formula; symmetry; theory; remark; ratio of bulk to shear moduli (K/G); longitudinal wave velocity [km s⁻¹]; shear wave velocity [km s⁻¹]; vm [km s⁻¹]; Debye temperature [K]; κ_min [W/m·K]
Y2PdCu3Al4 intermetallic; P-4m2; DFT-r2SCAN; metallic, and in good metals electrons carry most of the heat; 2.43; 5.37; 2.77; 3.10; 356; 0.90